DFT results

Crystal, Space group, System, Method, Remark, Result
gas-phase formation of MoO2(OH)2 and HCl from MoO2(OH)Cl and H2O by protonolysis, -, -, ωB97M-V//ωB97X-D3(BJ), -, Eckart tunneling factor at the highest transition state (100 °C) 1.4; Eckart tunneling factor at the highest transition state (200 °C) 1.3; Eckart tunneling factor at the highest transition state (300 °C) 1.2; Eckart tunneling factor at the highest transition state (400 °C) 1.1
O vacancy in the vicinity of the a-HfO2/a-La2O3 interface, -, "1.2 Å into the amorphous La2O3 from interface 1, total charge +1, reaction: H in the O vacancy → the vacancy + H on a nearby anion", HSE06, one path at one site in one model; an end point may not be fully relaxed; may include a change elsewhere in the stack; the path dips below its start; not checked against measurements, forward barrier 2.61 eV; reaction energy (final less initial state) 2.26 eV
ordered GeSe0.25S0.75, P-1, "point defect F_S, ordered alloy, Wyckoff site 2i with 3 Ge neighbors at an average distance of 2.44 Å, chemical potentials of the pure elements", r2SCAN+rVV10 with HSE06 band edges, not checked against measurements, formation energy with Fermi level in mid gap -1.31 eV; most stable charge with Fermi level in mid gap 1 e
reaction Sc(N(CH3)2)3(g) + SiH4(g) → ScSi(s) + 3 CH3NCH2(g) + 7/2 H2(g), -, -, r2SCAN+rVV10//rev-vdW-DF2, "this method missed its lab check, putting depositions too far uphill", electronic reaction energy 2.99 eV; reaction free energy with each gas at 1 bar (200 °C) -0.31 eV; reaction free energy with each gas at 1 bar (300 °C) -0.89 eV; reaction free energy with each gas at 1 bar (400 °C) -1.48 eV
reaction Al(N(CH3)2)Cl* → Al(N(CH3)2)* + Cl* on Al/Cu-terminated η2-CuAl(001) (axes b < c < a), -, -, rev-vdW-DF2, -, Al-Cl distance in the transition state (breaking bond) 3.11 Å; magnitude of the transition state's imaginary frequency (rigid slab) 72 cm-1; net Bader charge on the adsorbate in the transition state -1.10 e; zero-point correction to the forward barrier -0.02 eV
"Si0.5Ge0.5(100)-p(2×2) (clean, asymmetric-dimer model)", -, "C atom (bonded to 3 H and Si; one of 3 alike) of intact adsorbed SiMe3Cl, 0.82 nm⁻² coverage", HSE06 ΔSCF on r2SCAN+rVV10 geometries, "not checked against measurements; one random arrangement of the alloy; at best metastable, as a reacted form is lower", core-level C 1s binding-energy shift (relative to C bonded to 3 H and Si in gaseous SiMe3Cl) -0.46 eV
gas-phase protolysis Hf(N(CH3)2)3Cp + N2H4 → Hf(N(CH3)2)3(NH2NH) + CpH, -, -, transition-state theory with Eckart tunneling on ωB97M-V//ωB97X-D3(BJ), this method missed its lab check on rates, "log10 of the rate constant in cm³ molecule⁻¹ s⁻¹ (100 °C, high-pressure limit) -26.9; log10 of the rate constant in cm³ molecule⁻¹ s⁻¹ (200 °C, high-pressure limit) -24.5; log10 of the rate constant in cm³ molecule⁻¹ s⁻¹ (300 °C, high-pressure limit) -22.8; log10 of the rate constant in cm³ molecule⁻¹ s⁻¹ (400 °C, high-pressure limit) -21.6"
"O vacancy with 2 neighboring O replaced by 2 N, near the a-Al2O3/a-InGaZnO4 interface", -, "in the amorphous InGaZnO4, 6.4 Å away from interface 1", TASK, one site in one model; one charge is only metastable; the glass itself may hold the carrier; a nearby site is lower; a lower state of another sort isn't counted; includes a wider rearrangement of the stack; an unsure charge correction; the same calculation in HSE06 missed its lab check, transition level above valence band of amorphous InGaZnO4 (+6/+5) -0.07 eV
amorphous In-Zn mixed oxide with a molar In-to-Zn ratio of 5:1, -, nearest metal to an H on metal at an O vacancy holding one H (charge -1; with two electrons trapped on metals), r2SCAN ΔSCF, not checked against measurements; a learned potential made the glass; most sites may ionize in a larger cell; some sites aren't minima in HSE06; most sites are probably less stable than at charge +1, scatter (1σ) of the core-level In 3d binding-energy shift (over 11 sites where that is In) 0.29 eV
amorphous In-Ga-Zn oxide (In:Ga:Zn = 3:2:1), -, "O atom (bonded to 4 In at 2.10 to 2.32 Å), defect-free, quenched sample 6", r2SCAN, such values missed their lab check; a learned potential made the glass, quadrupole coupling C_Q of ¹⁷O 1.38 MHz; field-gradient asymmetry η 0.60
magnesium interstitial in amorphous SnO2, -, "+2 charge state, average over supercells", r2SCAN, not checked against measurements; a learned potential made the glass, barrier to migrate 10 Å from its lowest site 2.81 eV
Si2N2O, Cmc2_1, "zinc diffusing interstitially, path: the lowest for long-range travel along one line, charge +2", HSE06, not checked against measurements, lowest principal value of the saddle's elastic dipole less the ground state's orientation average (positive if it expands the crystal) 3.9 eV; middle principal value of the saddle's elastic dipole less the ground state's orientation average (positive if it expands the crystal) 9.0 eV; highest principal value of the saddle's elastic dipole less the ground state's orientation average (positive if it expands the crystal) 15.2 eV
intermediate in the aqueous cleavage of the Ga-N bond of GaF2(H2O)-NHGa(OH)2(H2O) (a cluster model of GaN) by H2O2 (keeping its O-O bond), -, "3 further explicit waters, etchant at 1 mol/L, a path on which the metal first binds the new group; at this point: with the bond whole and a new group other than water on the metal", B3LYP-D4/C-PCM, -, Ga-N distance (bond to the leaving group) 1.979 Å
H2O_ad on the NiSi(111) facet terminated by both Ni and Si and already bearing O adatoms at an areal density of 13.0 nm⁻², -, A = 1.16 nm², rev-vdW-DF2, the surface itself rearranges; the layer rearranges into a lower form than its reference; the layer has a lower arrangement that the search missed; may include a further rebuilding of the surface, shortest bond from adsorbate O to surface Si 1.81 Å; longest O-H bond length within the adsorbate 1.03 Å
α-cristobalite SiO2(101) at a hydroxyl coverage of 4.9 nm⁻² (one OH per silanol Si), -, "reaction O-Ta(NMe2)4* + NH2 → O-Ta(NMe2)3(NMeCH2)* + NH3 (hydrogen abstraction by a radical; following O-H* + Ta(NMe2)5 → O-Ta(NMe2)4* + HNMe2; the grafted Ta is bonded to one O of the surface), simulation cell of area 1.63 nm²", r2SCAN+rVV10, no other adsorption site was searched, zero-point correction to the adsorption energy before reaction 0.03 eV
reduced-density amorphous InGaZnO4 (ρ = 5.24 g cm⁻³), -, "O atom (bonded to 2 In and 1 Zn; 3.50 Å from the defect) at interstitial H (charge +1; as a hydroxyl; nearest metals Zn at 2.4 Å, Zn at 2.4 Å, Zn at 2.7 Å, In at 2.8 Å and Ga at 2.9 Å)", r2SCAN, "not checked against measurements; a learned potential made the glass; includes a lasting rearrangement of the glass; without the cell's charged background, about 0.2 eV higher per unit of positive charge; with the core hole its sign may differ", initial-state O 1s binding-energy shift (relative to its element's mean in the defect-free film) -0.17 eV; initial-state O 1s binding-energy shift (relative to the same atom without the defect) 0.30 eV